DFT results

crystal; system; method; theoretical widest gap near the Fermi level [eV]; theoretical gap between filled and empty levels [eV]
α-Ge3N4; C substituting for N (site 3 of 4), 1 in 16; r2SCAN meta-GGA; 1.036; 1.036